Computed values

compound, system, functional, remark, result
free-standing (100) film of 5 cation layers cut from body-centred tetragonal (P42/mnm) AlN, "indexed on a 5.3 × 5.3 × 3.1 Å cell, bare", r²SCAN+rVV10, not checked against measurements, mean bond length of N bound to 3 cations (at the surface) 1.79 Å; mean Bader charge of N bound to 3 cations (at the surface) -2.35 e; mean bond length of N bound to 4 cations (at the surface) 1.88 Å; mean Bader charge of N bound to 4 cations (at the surface) -2.42 e
substrate-free film of 10 cation layers cut parallel to (112̄0) from a wurtzite-type GaN crystal (P63mc), bare, r²SCAN+rVV10, not checked against measurements, mean bond length of N bound to 3 cations (at the surface) 1.87 Å; mean Bader charge of N bound to 3 cations (at the surface) -1.53 e